Computed values

crystal; space group; system; functional; remark; calculated band gap [eV]; experimental value
As3PTe6; Pm; -; HSE06+D3(BJ); doubtful: the cells may differ in a second way, such as a distortion that only some of them made, so their differences needn't come from the stated change; 0.20; -
InNbO4; C2/m; -; HISS; -; 5.82; -
ZnGa2ZrN4; I-4; -; GW (G0W0@HSE06); -; 3.94; -
rhombohedral carbon disulfide; R-3c; P = 2 GPa; r2SCAN+rVV10; -; 2.59; -
rhombohedral ordered AlP0.4As0.4Sb0.2; R3m; -; B1WC; -; 1.04; -
B1 lanthanum nitride; -; -; GW (G0W0@HSE06); -; 0.54; -
InGa3As4; Pmm2; +1% biaxial strain in the (010) plane, other dimensions held; HSE06; -; 0.75; In0.25Ga0.75As (alloy, F-43m): band gap 1.18 eV (film, strained on GaAs, optical measurement)
Pt4AgTiCu4; Pmmm; at 20 GPa; LDA; -; 0.00; -
TaNi6In; P4/mmm; -; HISS+SOC; -; 0.00; -
orthorhombic Mo3Nb2Ta; Amm2; -; HSE12s; -; 0.00; -
rhombohedral ordered LiMg0.5Hg0.5F3; R3; -; HSE06; -; 5.00; -
trigonal B3P2Sb; P3m1; +1.5% (0001) biaxial strain; sX-LDA; -; 0.65; -